the reaction Mo((CH3)3CN)2Cl2* + Zn(C2H5)2* → Mo((CH3)3CN)2Cl* + Zn(C2H5)2Cl* on Mo(110) was studied in RPBE//rev-vdW-DF2 (remark: close to its periodic image, so may depend on the cell's size; the barrier may be far too high, as the path may not begin at the reactant's lowest pose; only an estimate, as no saddle converged; a reactant or product has no intact minimum), where its transition-state energy relative to the separately adsorbed reactants equals 2.04 eV.
Within CCSD(T)//ωB97X-D3(BJ), cleavage of the ZrOI–I bond in gas-phase ZrOI2 (remark: not checked against measurements) is found to have a dissociation energy at 0 K of 3.64 eV.
RuP3 (P-1) was studied in rev-vdW-DF2 (remark: not checked against measurements), where its formation free energy at 200 °C with harmonic phonons, referenced to solid Ru and black phosphorus equals -0.510 eV per atom, its formation free energy at 300 °C with harmonic phonons, referenced to solid Ru and black phosphorus equals -0.504 eV per atom and its formation free energy at 400 °C with harmonic phonons, referenced to solid Ru and black phosphorus equals -0.498 eV per atom.
H at an interstitial site in amorphous In-Ga oxide (In:Ga = 1:1 at. ratio) (Fermi level at the conduction band minimum, against ½H2) was studied in r²SCAN (remark: a learned potential made the glass; the activation energy is too high, to judge by measurements), where its standard deviation over samples of the lowest formation energy plus long-range migration barrier, charge +1 equals 0.09 eV.
WO2(OH)2(H2O)2 + C9H7NO = WO2(C9H6NO)(OH)(H2O) + 2 H2O (aqueous) (ligand, in any protonation state: 8-hydroxyquinolinate) was studied in r²SCAN-D4/SMD//B3LYP-D4 with no outer waters (remark: not checked against measurements, and ωB97M-V/SMD's mean absolute error on binding constants is 8.1 log units), where its log10 equilibrium constant (25 °C) equals 7.1.
Within ωB97X-D3(BJ), gaseous CoOBr2 (name: dibromooxocobalt) is found to have a harmonic wavenumber of normal mode 1 of 6 in order of increasing frequency of 85 cm-1, a harmonic wavenumber of normal mode 2 of 6 in order of increasing frequency of 96 cm-1, a harmonic wavenumber of normal mode 3 of 6 in order of increasing frequency of 100 cm-1, a harmonic wavenumber of normal mode 4 of 6 in order of increasing frequency of 250 cm-1, a harmonic wavenumber of normal mode 5 of 6 in order of increasing frequency of 404 cm-1 and a harmonic wavenumber of normal mode 6 of 6 in order of increasing frequency of 988 cm-1.
c-Si (Fd-3m) containing 1.5×10²¹ Te atoms per cm³ on lattice sites (3.12 at.%) (periodic array of neutral dopants, at the undoped r2SCAN lattice, no spin-orbit coupling) was studied in LAK on r²SCAN geometries (remark: the same calculation in HSE06 missed its lab check), where its height of the Fermi level above the valence band top equals 1.475 eV.
Within r²SCAN+rVV10, an isolated slab with 5 metal-atom layers built from bulk ferroelectric Pca21 ZrO2 in the (111) orientation (polar axis c, with 2 × (O replaced by NH) on each face per 46 Å² cell) (remark: not checked against measurements; sensitive to the arrangement of H; the k-mesh can miss a band edge) is found to have a χ (bulk CBM, P⁺ surface) of 1.09 eV and an E_vac − E_CBM(bulk) at the negative polar face of 2.49 eV.
Within r²SCAN on r²SCAN+rVV10 geometries, 2H-stacked WS2 (P63/mmc) in which arsenic substitutes for 2.08% of the sulfur atoms (impurity density 7.7×10²⁰ cm⁻³) (bulk layered crystal, periodic array of neutral dopants, at the undoped r2SCAN+rVV10 lattice, no spin-orbit coupling) (remark: the same calculation in HSE06 missed its lab check) is found to have an optical effective mass m*_opt (undoped host, rigid bands, same hole concentration) of 0.791 mₑ and an unscreened plasma frequency ħω_p (rigid-band model of the undoped host, same hole density) of 1.16 eV.
Within r²SCAN-D4//PBE0-D3(BJ), the gas-phase reaction ReO3Me → ReO3 + Me is found to have a bond dissociation enthalpy at 298 K of 327.6 kJ/mol.
Ti on Hf's site next to a vacancy of O in monoclinic HfO2 (P21/c) (charge -1, spin 1/2, on the O site with 3 Hf at a mean 2.08 Å, about C1 symmetry, nucleus: Hf with 6 O at 2.03 to 2.28 Å, 3.79 Å from the atom with the most spin) was studied in PBEsol on HSE06 geometries, where its N↑ − N↓ in the atom's Voronoi cell equals -0.043 electrons.
interstitial F in amorphous In-Zn oxide (In:Zn = 1:1) (charge -1, as a fluoride ion, with F bonded to In at 2.10 Å, Zn at 2.44 Å, In at 2.45 Å) was studied in r²SCAN (remark: a learned potential made the glass), where its highest harmonic wavenumber of the defect with the host atoms frozen equals 404 cm-1 and its Bader effective charge of that F equals -0.80 e.
P solute at a Σ17 [001](410) symmetric tilt GB in fcc Cu (one solute atom per 0.79 nm²) was studied in r²SCAN (remark: only its sign was checked against measurements), where its free-surface minus interface segregation energy per solute atom (Rice-Wang, negative = embrittling), with the most stable site on either fracture surface equals -0.83 eV and its change in ideal work of separation per area, solute in its most stable free-surface site on either side equals -0.17 J m-2.
Within LAK, an amorphous HfO2 film with Pt(111) top and bottom electrodes (interface 2) (remark: one small model of the interface; run without spin; the same calculation in HSE06 failed its lab check on electron barriers) is found to have a hole Schottky barrier height at the metal/oxide interface of 1.64 eV.
The reaction O-[C3H9Si]* + Ru(EtCp)2 → O-Ru(EtCp)* + [C3H9Si]EtCp (Ru(EtCp)2 = bis(ethylcyclopentadienyl)ruthenium) at a full inhibitor layer of (dimethylamino)trimethylsilane (bound by SiMe3(NMe2) + H* → SiC3H9* + C2H7N; 2.0 per nm²), less one molecule per cell, on β-Si3N4(0001) with 6.0 OH and 6.0 NH per nm² (1.50 nm² cell) was studied in ωB97M-V//r²SCAN+rVV10 (remark: not checked against measurements; from a constrained structure, not a true saddle; the slab has a lower form), where its ΔE‡ relative to the separated reactants equals 4.73 eV and its E_a from the adsorbed state equals 5.96 eV.
silicon (Si) (No. 227) (under a constant hydrostatic pressure of 4 GPa, in tension along [100], other stresses relaxed, stress and strain counted from the hydrostatic state) was studied in RPBE (remark: not checked against measurements), where its ideal tensile strength σ_ideal at the first Cauchy stress maximum equals 28.0 GPa and its engineering strain at the peak of the tensile stress–strain curve equals 25 %.
Within HISS + transition-state theory with a kT/h prefactor, V_O near the SiO2/4H-SiC interface, polar (0001) and (000-1) faces (0.9 Å into the amorphous SiO2 from interface 1, the Si face, (0001), of 4H-SiC against SiO2, total charge +1, reaction: Si-H-Si → Si-Si + H on a nearby anion) (remark: one path at one site in one model; the products have a lower arrangement; not checked against measurements) is found to have a zero-point-corrected log10 of the reverse reaction rate in s⁻¹ at 125 °C of -6.0 and a zero-point-corrected log10 of the reverse reaction rate in s⁻¹ at 400 °C of 2.0.
Within HSE06 on r²SCAN geometries, an O atom (bonded to 3 In and 1 Zn; 2.88 Å from the defect) at an O vacancy (charge 0; the missing O was bonded to 4 In; nearest metals In at 1.8 Å, In at 2.0 Å, In at 2.8 Å, In at 2.8 Å and In at 3.7 Å) in amorphous indium zinc oxide with an atomic In:Zn ratio of 5:1 (remark: such values missed their lab check; a learned potential made the glass; the structure isn't a minimum in HSE06; it may ionize in a larger cell; includes a lasting rearrangement of the glass) is found to have a ¹⁷O C_Q of 5.44 MHz.
Within r²SCAN, N_i in 4H-silicon carbide (4H polytype, charge 0, Cs symmetry, atom: the defect's N, with 1 C and 2 Si as neighbours) is found to have a largest principal self-force constant with all other atoms frozen of 50.8 eV/Å², a self-force constant along the middle principal axis with the rest of the lattice frozen of 44.6 eV/Å² and a lowest eigenvalue of the single-atom Hessian (all other atoms frozen) of 5.52 eV/Å².
Within r²SCAN, Sr2Au6Ga3 (No. 167) (r2SCAN structure) is found to have a G/A (ballistic) across (0001) of 0.263 ×10¹⁵ S/m², a G/A (ballistic) across (10-10) of 0.293 ×10¹⁵ S/m², a G/A (ballistic) across (11-20) of 0.294 ×10¹⁵ S/m² and a G/A (ballistic) across (10-11) of 0.296 ×10¹⁵ S/m².
Within PBEsol on rescaled r²SCAN geometries, a free-standing [110] NW (diameter 0.96 nm) of rhodium (Rh) (No. 225) (14 atoms per repeat) (remark: functionals differ widely on its moments) is found to have a density of states at the Fermi level of 1.83 states/(eV atom).
Within r²SCAN ΔSCF, an O atom (neighbours In at 2.07 Å (which has 4 O), In at 2.13 Å (4 O), In at 2.26 Å (5 O), In at 2.29 Å (5 O); 3.95 Å from the defect) at an O vacancy (charge +2; the missing O was bonded to 4 In; nearest metals In at 2.2 Å, In at 2.3 Å, In at 2.3 Å, In at 2.7 Å and In at 3.6 Å) in a-In2O3 (remark: not checked against measurements; a learned potential made the glass; includes a lasting rearrangement of the glass; without the cell's charged background, about 0.2 eV higher per unit of positive charge) is found to have a XPS chemical shift ΔE_b of the O 1s level relative to its mean in the defect-free film of 1.05 eV.
Within r²SCAN + SOC, D0a TaNi3 (r2SCAN structure, axes a < c < b) is found to have a ρλ along the a axis at constant λ of 13.1 ×10⁻¹⁶ Ω m², a ρ₀λ product along b (constant mean free path approximation) of 10.4 ×10⁻¹⁶ Ω m², a ρλ along the c axis at constant λ of 26.4 ×10⁻¹⁶ Ω m² and a resistivity times electron mean free path (same λ for all states, from the directional mean of the conductivity) of 14.2 ×10⁻¹⁶ Ω m².
Within LC-ωPBE-D3(BJ)/SMD//B3LYP-D4 with no outer waters and a literature proton hydration energy, the aqueous half-reaction [SnCl(H2O)5]³⁺ + 2 e⁻ ⇌ [SnCl(H2O)3]⁺ + 2 H2O (remark: the same calculation in ωB97M-V/SMD missed its lab check; the method's mean absolute error on like measurements is 0.44 V) is found to have a standard electrode potential relative to the standard hydrogen electrode (SHE) of 0.96 V.
A Ga atom (bonded to 5 O; 3.97 Å from the defect) at an O vacancy (charge +2; the missing O was bonded to 1 In and 2 Ga; nearest metals Ga at 2.0 Å, Ga at 2.1 Å, In at 2.2 Å, Ga at 3.2 Å and In at 3.2 Å) in amorphous indium gallium oxide with an atomic In:Ga ratio of 3:1 was studied in LAK on r²SCAN geometries (remark: such values missed their lab check; a learned potential made the glass), where its C_Q(⁷¹Ga) equals -8.0 MHz.
ScPdZn (No. 63) (r2SCAN structure, axes a < c < b) was studied in LAK, where its G/A (ballistic) across (111) equals 0.627 ×10¹⁵ S/m².
Within LDA on rescaled PBEsol geometries, the open step along [11-2] on the (111) surface of Al (Fm-3m) (unreconstructed, one layer high, from the vicinal (465) surface with terraces 14.2 Å wide) (remark: such dipoles came out smaller than the few measured ones) is found to have a step-edge dipole p_step per unit cell along the step (positive if the work function drops) of -0.106 D.
Within HISS, two H at a single O vacancy site in InGaZnO4 in the amorphous phase (remark: a learned potential made the glass; not checked against measurements) is found to have a std. dev. of ΔE_r per H over sites, vacancy filled from H2 gas, charge 0 when empty and 0 when filled, Fermi level at the conduction band minimum of 0.19 eV and a std. dev. of ΔE_r per H over sites, vacancy filled from H2 gas, charge +2 when empty and 0 when filled, Fermi level at the conduction band minimum of 0.24 eV.
Within PBE0-D3(BJ) on r²SCAN+rVV10 geometries, the reaction Si-N + H2O → Si-OH + H-N of one molecule with one Si-N bond in amorphous Hf2Si2O5N2 (at one 1.69 Å bond picked as typical, with the attacked Si bonded to 3 O and 1 N, and the leaving N to 2 Si and 1 Hf at angles of 121° and 139° to the bond) (remark: a learned potential made the glass) is found to have a calculated supercell bandgap at the Γ point prior to insertion of the molecule of 5.32 eV and a calculated E_g (supercell, Γ, pre-reaction complex) of 5.27 eV.
CH3OH* → CH3* + OH* on the Sc/Si-terminated ScSi(010) surface (lattice parameters c < a < b) was studied in optB88-vdW//rev-vdW-DF2 (remark: the same calculation in rev-vdW-DF2 missed its lab check), where its apparent activation energy relative to the gas-phase reactant equals -0.22 eV.
Within PBEsol ΔSCF on r²SCAN+rVV10 geometries, a C atom (bonded to 3 H and C; one of 3 alike) of gaseous dicobalt hexacarbonyl tert-butylacetylene (CCTBA) (isolated molecule) is found to have a C 1s core ionization energy (vacuum-level reference, calibrated using one measured peak) of 290.53 eV and a ΔBE(C 1s) vs. gas-phase CH4 (reference C bonded to 4 H) of -0.31 eV.
Within r²SCAN, V_Ru-V_Si divacancy in ruthenium monosilicide (RuSi) (No. 221) (remark: not checked against measurements) is found to have a migration activation volume of 2.4 Å3, a ν_0 (Vineyard) of 14 THz and a modulus of the transition state's imaginary vibrational frequency of 4.6 THz.